DFT results

compound, symmetry, method, remark, hole effective mass (harmonic mean over directions) [m0]
CaSn2S3, P-3m1, r2SCAN+SOC, -, 0.200
C7H7NO2S4, P2_1/c, r2SCAN+D4, doubtful, 4.544